Simulation summary

With DFT-r2SCAN, we obtain for CaPbSr₂Te₄ (P2/m, no. 10) (+1.5% [001] uniaxial strain) a d_max from Pb to its first coordination shell of 3.295 angstrom and an average Poisson strain of -0.427 %.
Calculations on OPb (Pnma, no. 62) (-1% equibiaxial strain in (100)) with r2SCAN+rVV10 (remark: doubtful) yield a d_max from Pb to its first coordination shell of 2.368 angstrom.
Calculations on CaPb₂SnTe₄ (P2/m, no. 10) (+2.4% [001] uniaxial strain) with DFT-HSE06 yield a d_max from Pb to its first coordination shell of 3.292 angstrom and an average Poisson strain of -0.724 %.